{"compound": "hydroxylated monoclinic ZrO2(-111), with 4.5 bridging OH per nm²", "system": "reaction O-[C6H11]* + Ru(EtCp)2 → O-Ru(EtCp)* + [C6H11]EtCp (Ru(EtCp)2 = bis(ethylcyclopentadienyl)ruthenium) at a full inhibitor layer of 3-hexyne (bound by hexyne + H* → C6H11*; 3.0 per nm²), less one molecule per cell,, 1.33 nm² cell", "method": "rev-vdW-DF2//r²SCAN+rVV10", "remark": "not checked against measurements; other bonds change too; the reference layer relaxed to a lower form", "E(adsorbed products) − E(separated reactants) [eV]": 1.62}
{"compound": "the intermediate in the aqueous cleavage of the Si-Cl bond of Si(OSiH3)(OH)2-Cl (a cluster model of SiO2 with leftover Cl) by F⁻", "system": "3 further explicit waters, etchant at 1 mol/L, associative path; at this point: adduct", "method": "ωB97M-V/SMD//B3LYP-D4", "Wiberg bond index (WBI) for the Si-Cl bond to the departing group": 0.50, "IAO net charge q(Si) of the central atom [e]": 1.82, "charge of the departing Cl atom in the intrinsic atomic orbital basis [e]": -0.61, "Si-F Wiberg bond order (new bond)": 0.48}
{"compound": "wet-etch step in which aqueous HF₂⁻ breaks the Si-O bond of the SiO₂ cluster model Si(OH)₃-OSiF₃", "system": "3 additional explicit water molecules, 1 M etchant, associative mechanism", "method": "PBE0-D3(BJ)/SMD//B3LYP-D4", "remark": "this method missed its lab check", "ΔG(separated reactants → reactant complex) at 25 °C [kJ mol⁻¹]": -2.1, "Gibbs free energy of the first transition state (Si-F bond formation) relative to the separated reactants at 25 °C [kJ mol⁻¹]": 31.3, "Gibbs free energy change for forming the intermediate adduct from the separated reactants at 25 °C [kJ mol⁻¹]": 8.3, "free energy of the second transition state (Si–O bond breaking and hydrogen transfer) with respect to the isolated reactants at 25 °C [kJ mol⁻¹]": 31.3, "relative free energy of the product complex (PC) at 25 °C, with the sum of the isolated reactants set to zero [kJ mol⁻¹]": -1.8}
{"compound": "Ba-doped m-HfO₂ (P21/c), 3.12 cat% Ba, with 1.56% compensating O vacancies", "system": "epitaxially strained to the (001) plane of the polar phase at 0% biaxial strain, in its own lowest-energy orientation, single Hf₃₁BaO₆₃ SQS", "method": "r2SCAN meta-GGA", "remark": "not checked against measurements", "energy relative to the polar o-phase (Pca2_1) film [meV per formula unit]": -37.8}
{"compound": "thermal ALD of TiAl on Al-terminated γ-TiAl(110) from Ti(N(CH3)2)3Cp, then AlCl3, then H2", "system": "doses: 10 Pa for 2 s then 100 Pa for 10 s then 100 Pa for 10 s, with 5 s purges", "method": "a mean-field microkinetic model on RPBE//rev-vdW-DF2 (worse than guessing on published processes)", "remark": "this model missed its lab check; the model has no sink for the precursor's carbon, so any that stays limits growth; saturation is unsure, as dense layers rebuild the surface; etching; that may be false, as this functional puts deposition too far uphill; the amount may depend on the film's assumed reach", "net Al atom uptake per ALD cycle at 300 °C [atoms/nm²]": -7.5, "net Ti atom uptake per ALD cycle at 300 °C [atoms/nm²]": -7.5, "net Al atom uptake per ALD cycle at 400 °C [atoms/nm²]": -7.5, "net Ti atom uptake per ALD cycle at 400 °C [atoms/nm²]": -7.5}
{"compound": "Al(C₂H₅)Cl₂* fragmentation step giving AlCl₂* + C₂H₅* on a RhAl(110) slab with an Al/Rh mixed termination", "method": "optB88-vdW//rev-vdW-DF2", "remark": "this method puts whole depositions too far uphill", "reaction energy relative to isolated adsorbed species, without coadsorbate interactions [eV]": 0.15}
{"compound": "the reaction chain-C6* → CCCC* + C2* on Si-terminated PtSi(011) (axes b < a < c)", "system": "chain-C6: a chain of bare carbon atoms", "method": "RPBE//rev-vdW-DF2", "remark": "not checked against measurements", "reaction energy relative to isolated adsorbed species, without coadsorbate interactions [eV]": 1.21}
{"compound": "rutile GeO2", "space_group": "P42/mnm", "system": "Sn on Ge's site, neutral, 1e20 defects/cm³, averaged over directions", "method": "r²SCAN + T-matrix and Boltzmann transport", "remark": "this method missed its lab check", "κL at 200 K [W m-1 K-1]": 76.1, "κL at 400 K [W m-1 K-1]": 33.3, "κL at 600 K [W m-1 K-1]": 21.4}
{"compound": "Y atom dissolved interstitially in amorphous WN", "system": "initially placed in the largest voids and relaxed, averaged over sites", "method": "r2SCAN meta-GGA", "remark": "this method missed its lab check; a learned potential made the glass; other atoms move most in some hops; some hops don't start from their lowest state; the glass settled further at some sites; single hops understate the barrier to diffusion", "single-hop diffusion barrier, easiest hop [eV]": 1.91, "solution energy at the saddle point of the lowest-barrier hop, relative to bulk Y [eV]": -0.92}
{"compound": "interstitial H in amorphous In-Zn oxide (In:Zn = 5:1)", "system": "charge -1, as a hydroxyl whose O is bonded to Zn at 1.97 Å, In at 2.13 Å, In at 2.36 Å, with the next O 1.36 Å from H", "method": "r2SCAN meta-GGA", "remark": "a learned potential made the glass; this method's wavenumbers just missed their lab check", "O-H stretching vibration wavenumber without anharmonic correction [1/cm]": 2120, "r(O–H) [angstrom]": 1.048, "Bader charge on H [e]": 0.62}
{"compound": "alpha-quartz silicon(IV) oxide", "system": "fluorine-fluorine pair (F_O–F_O), charge 0, atom: F with 1 Si at 1.58 Å, part of the defect", "method": "r2SCAN meta-GGA", "QTAIM atomic charge of F in the ground state [e]": -0.85}
{"compound": "missing oxygen atom in a low-density amorphous InGaZnO₄ network of 5.24 g/cm³", "system": "average over samples, Fermi energy at the conduction band bottom, with respect to ½O₂", "method": "DD-PBE0", "remark": "a learned potential made the glass; not checked against measurements", "sum of the lowest formation energy and the long-range migration barrier, charge +2 [eV]": 5.19}
{"compound": "elemental tantalum", "space_group": "Im3̄m", "system": "hydrogen in an interstitial position, lowest-energy site, H coordinated by 4 Ta", "method": "r2SCAN meta-GGA", "Bader charge on H [e]": -0.70, "QTAIM atomic basin volume of H [Å³]": 4.3}
{"compound": "4H-carborundum", "space_group": "P6₃mc", "system": "fluorine-chlorine pair (Fᵢ–Cl_C), charge-state-specific ground-state geometry", "method": "HSE06 hybrid DFT", "remark": "not checked against measurements", "E_f(strained) − E_f(unstrained) for q = +1 at EF = E_VBM, hydrostatic ΔV/V0 = -1.5% [meV]": 416, "E_f(strained) − E_f(unstrained) for q = +1 at EF = E_VBM, hydrostatic ΔV/V0 = +1.5% [meV]": -407, "strain-induced shift in formation energy under -2% in-plane biaxial strain on (001), q = +1, EF = E_VBM [meV]": 999, "strain-induced shift in formation energy under +2% in-plane biaxial strain on (001), q = +1, EF = E_VBM [meV]": -868, "change in defect formation energy at -1% strain under uniaxial stress along [100] for charge state +1, most favorable orientation, Fermi level at the VBM [meV]": 227, "change in defect formation energy at +1% strain under uniaxial stress along [100] for charge state +1, most favorable orientation, Fermi level at the VBM [meV]": -179}
{"compound": "gas-phase dissociative electron attachment e⁻ + IrMe(CO)2 → Ir(CO)2⁻ + CH3", "method": "PBE0-D3(BJ)//ωB97X-D3(BJ)", "remark": "not checked against measurements", "thermodynamic threshold energy at 0 K [eV]": 0.35}
{"compound": "bare InP(110)", "system": "etch step NF3(g) → F (on 1 In) + NF2 (on 1 P) (NF3 breaking its N-F bond), 1.47 nm² cell", "method": "r²SCAN+rVV10", "net Bader charge on the reacting In atom at the saddle point [e]": 1.00, "net Bader charge on the reacting P atom at the saddle point [e]": -0.82, "net Bader charge on the reacting N atom at the saddle point [e]": 0.83, "net Bader charge on the reacting F atom at the saddle point [e]": -0.42}
{"compound": "intermediate of the gas-phase ligand exchange Ir(EtCp)(chd) + AlH3 → IrH(chd) + AlH2(EtCp)", "system": "singlet, with both the old and the new bonds; chd: 1,3-cyclohexadiene", "method": "PBE0-D3(BJ)//ωB97X-D3(BJ)", "remark": "not checked against measurements", "ΔH_298 with respect to the isolated reactants [kJ mol⁻¹]": -103.4}
{"compound": "Hf₀.₅Zr₀.₅O₂ in the orthorhombic Pbcn structure with 12.5% Sc and 12.5% Ta substitution on the cation sublattice", "system": "0 GPa, Hf₁₂Zr₁₂Sc₄Ta₄O₆₄ quasirandom supercell, single configuration", "method": "HSE06 on r²SCAN+rVV10 geometries", "remark": "not checked against measurements", "highest occupied energy level vs. that of the polar Pca2_1 polymorph, aligned on the anions [eV]": -0.35, "CBM relative to the polar Pca21 phase's CBM, anion-aligned [eV]": 0.19}
{"compound": "two-atom system of uncharged K and Cr in free space", "system": "lowest-lying electronic state obtained", "method": "scalar-relativistic r²SCAN", "HOMO level at 1.8 Å separation [eV]": -3.41, "HOMO level at 2 Å separation [eV]": -3.18, "HOMO level at 2.2 Å separation [eV]": -3.07, "HOMO level at 2.4 Å separation [eV]": -3.00, "HOMO level at 2.6 Å separation [eV]": -2.96, "HOMO level at 2.8 Å separation [eV]": -2.93}
{"compound": "erbium-doped ZrO₂, antipolar orthorhombic phase (Pbca), 12.5% of cation sites doped, 3.12% of oxygen sites vacant as compensation", "system": "0 GPa, Zr₂₈Er₄O₆₂ quasirandom supercell, single configuration", "method": "r²SCAN+rVV10", "remark": "not checked against measurements", "short lattice constant of the pseudocubic cell [angstrom]": 5.090, "bpc (apc ≤ bpc ≤ cpc) [angstrom]": 5.134, "length of the longest pseudocubic cell edge [angstrom]": 5.257}
{"compound": "In(CH3)3/Ir(111) (clean surface)", "system": "coverage 0.98 per nm², reacted: split into InCH3 (on Ir) and 2 × CH3 (on Ir), 2 In-C bonds opened", "method": "vdW-DF2", "remark": "the same calculation in r2SCAN+rVV10 missed its lab check", "reactive adsorption energy from the gas (negative if exothermic) [eV]": -2.62}
{"compound": "H-terminated Ge(110) (apart from the reaction site)", "system": "band of the rock of SiH2 bonded to C and Ge (mixed with the rock of CH3 bonded to Si; one mode per cell) at the reacting site after the step SiH3CH3(g) → SiH2CH3* + H* (at two bonded surface atoms (bare Ge and bare Ge)), cell area 1.4 nm²", "method": "rev-vdW-DF2", "remark": "the product may have lower forms", "harm. freq. [1/cm]": 433}
{"compound": "amorphous Al₂O₃ surface with an OH density of 7.2 nm⁻²", "system": "reaction [C6H6N]* + MoOF4 → F* + [C6H6N]MoOF3 at a full inhibitor layer of aniline (bound by aniline + OH* → C6H6N* + H2O; 4.5 per nm²), less one molecule per cell,, supercell area 1.11 nm², p_gas = 10 Pa", "method": "transition-state theory on rev-vdW-DF2//r²SCAN+rVV10", "remark": "not checked against measurements; from a constrained structure, not a true saddle; in the adsorbed product the ligand only bridges to the surface; its electronic state is in doubt; one patch of a glass that a learned potential made; the slab has a lower form; with estimated vibrations", "log10 of the net rate per site in s⁻¹ at 250 °C, ignoring competing reactions": -1.6, "log10 of the net rate per site in s⁻¹ at 400 °C, ignoring competing reactions": -1.5, "log10 of the net rate per site in s⁻¹ at 550 °C, ignoring competing reactions": -1.3}
{"compound": "protonolysis reaction SiHCl₃(g) + H₂O₂(g) → SiCl₃OOH(g) + H₂(g)", "method": "transition-state theory with Eckart tunneling on ωB97M-V//ωB97X-D3(BJ)", "remark": "this method missed its lab check on rates", "log10 of the fraction of collisions leading to reaction at 100 °C (high-pressure limit)": -23.9, "log10 of the fraction of collisions leading to reaction at 200 °C (high-pressure limit)": -20.1, "log10 of the fraction of collisions leading to reaction at 300 °C (high-pressure limit)": -17.5, "log10 of the fraction of collisions leading to reaction at 400 °C (high-pressure limit)": -15.6}